Computed values

Calculations on substrate-free 1L-GaS with one adsorbed Sn atom with HSE06 hybrid DFT (remark: such values missed their lab check) yield a (2+/+) CTL above the VBM of 0.38 eV, a (2+/+) CTL below the CBM of 2.86 eV, an absolute (+2/+1) transition level (vacuum level = 0) of -6.40 eV, a (+/0) CTL above the VBM of 1.91 eV, a (+/0) CTL below the CBM of 1.32 eV and an absolute (+1/0) transition level (vacuum level = 0) of -4.86 eV.